DFT results

When Ca2FeCo3Si2P2 (space group C2) (+2.4% (001) biaxial strain) is calculated with PET-MAD-S 1.6 (machine-learned potential), the average volume per atom is 14.7 Å³ per atom.